crystal	space group	system	functional	remark	result
α-gallium nitride	-	Nᵢ-In_Ga complex, net spin 2 μB at charge +1 and 1 μB at charge 0, in a metastable form at charge 0	DD-r²SCAN	the pair isn't bound at some charges; such values missed their lab check	lattice relaxation energy in charge state +1, starting from the relaxed structure of charge state 0 1.17 eV; HR factor, q = +1, starting at the q = 0 geometry 37; 1D effective phonon energy ħΩ, charge +1, +1/0 CCD 29 meV; lattice relaxation energy in charge state 0, starting from the relaxed structure of charge state +1 0.89 eV; HR factor, q = 0, starting at the q = +1 geometry 22; 1D effective phonon energy ħΩ, charge 0, +1/0 CCD 37 meV
rutile titanium dioxide	-	Au_Ti center, net spin 1 μB at charge 0 and 0 μB at charge -1, in a metastable form at charge 0 and -1	DD-r²SCAN	one charge is never the lowest (negative U); depends on the cell's size; a lower state was found; such values missed their lab check	lattice relaxation energy in charge state 0, starting from the relaxed structure of charge state -1 0.85 eV; HR factor, q = 0, starting at the q = -1 geometry 15; 1D effective phonon energy ħΩ, charge 0, 0/-1 CCD 49 meV; lattice relaxation energy in charge state -1, starting from the relaxed structure of charge state 0 0.81 eV; HR factor, q = -1, starting at the q = 0 geometry 14; 1D effective phonon energy ħΩ, charge -1, 0/-1 CCD 48 meV
monoclinic zirconia	P2₁/c	N_O center, on the O site with 3 Zr neighbours at a mean 2.09 Å, net spin 0 μB at charge +5 and 1 μB at charge +4	DD-r²SCAN	it has rearranged away from the named sites; such values missed their lab check	lattice relaxation energy in charge state +5, starting from the relaxed structure of charge state +4 1.39 eV; HR factor, q = +5, starting at the q = +4 geometry 29; 1D effective phonon energy ħΩ, charge +5, +5/+4 CCD 43 meV; lattice relaxation energy in charge state +4, starting from the relaxed structure of charge state +5 1.47 eV; HR factor, q = +4, starting at the q = +5 geometry 29; 1D effective phonon energy ħΩ, charge +4, +5/+4 CCD 46 meV
diamond cubic silicon	Fd-3m	Niᵢ-As_Si complex, net spin 0 μB at charge +1 and 1 μB at charge 0	HISS	the pair isn't bound at some charges; depends on the cell's size; such values missed their lab check	lattice relaxation energy in charge state +1, starting from the relaxed structure of charge state 0 0.01 eV; HR factor, q = +1, starting at the q = 0 geometry 0.53; 1D effective phonon energy ħΩ, charge +1, +1/0 CCD 20 meV; lattice relaxation energy in charge state 0, starting from the relaxed structure of charge state +1 0.01 eV; HR factor, q = 0, starting at the q = +1 geometry 0.51; 1D effective phonon energy ħΩ, charge 0, +1/0 CCD 19 meV
2H-tungsten diselenide	-	Re_W center, net spin 0 μB at charge +1 and 1 μB at charge 0	HISS	such values missed their lab check	lattice relaxation energy in charge state +1, starting from the relaxed structure of charge state 0 0.33 eV; HR factor, q = +1, starting at the q = 0 geometry 22; 1D effective phonon energy ħΩ, charge +1, +1/0 CCD 15 meV; lattice relaxation energy in charge state 0, starting from the relaxed structure of charge state +1 0.25 eV; HR factor, q = 0, starting at the q = +1 geometry 17; 1D effective phonon energy ħΩ, charge 0, +1/0 CCD 14 meV
ZnTe	F-43m	Ni on Zn's site, net spin 2 μB at charge 0 and 1 μB at charge -1	HISS	such values missed their lab check	lattice relaxation energy in charge state 0, starting from the relaxed structure of charge state -1 0.17 eV; HR factor, q = 0, starting at the q = -1 geometry 12; 1D effective phonon energy ħΩ, charge 0, 0/-1 CCD 12 meV; lattice relaxation energy in charge state -1, starting from the relaxed structure of charge state 0 0.16 eV; HR factor, q = -1, starting at the q = 0 geometry 12; 1D effective phonon energy ħΩ, charge -1, 0/-1 CCD 12 meV
4H-silicon carbide	P6₃mc	Va_C-Si_C complex, on the quasi-cubic site of C and the quasi-cubic site of C, net spin 1 μB at charge -1 and 0 μB at charge -2	HISS	the same atoms are lower as another defect; it has rearranged away from the named sites; such values missed their lab check	lattice relaxation energy in charge state -1, starting from the relaxed structure of charge state -2 0.60 eV; lattice relaxation energy in charge state -2, starting from the relaxed structure of charge state -1 0.98 eV
m-hafnium oxide	-	Lu_Hf-Lu_Hf complex, net spin 0 μB at charge 0 and 1 μB at charge -1, in a metastable form at charge -1	HISS	one charge is never the lowest (negative U); such values missed their lab check	lattice relaxation energy in charge state -1, starting from the relaxed structure of charge state 0 4.65 eV